DFT results

1. bare, unpassivated (100) MgO, surface Mg atom (bonded to 5 O, and to Cl of the adsorbate; 0.1 Å above the adsorbate-free surface's top heavy atom) beside intact adsorbed MoO2Cl2, coverage 0.71 per nm²: r2SCAN+rVV10 (remark: a bond of the surface opens) shortest bond length Mg-O 2.02 Å, longest bond length Mg-O 2.19 Å, bond length Mg-Cl (to the adsorbate) 2.56 Å